Computed values

r2SCAN predicts that monoclinic K2 S6 Ti1 U1 (Cm) has a Ti–S nearest-neighbor distance of 2.26 Å, a U–S nearest-neighbor distance of 2.48 Å and a K–S nearest-neighbor distance of 3.33 Å.
r2SCAN+rVV10 predicts that orthorhombic Cs2 Po1 S2 (Cmc2$_{1}$) has a Po–S nearest-neighbor distance of 2.56 Å and a Cs–S nearest-neighbor distance of 3.47 Å.
r2SCAN+rVV10 predicts that KSrP (Pnma) has a Sr–P nearest-neighbor distance of 3.03 Å and a K–P nearest-neighbor distance of 3.31 Å.
r2SCAN predicts that trigonal Mo3 Nb1 V8 (P3m1) has a nearest-neighbour V–V distance of 2.45 Å, a V–Mo nearest-neighbor distance of 2.85 Å and a Nb–V nearest-neighbor distance of 2.90 Å.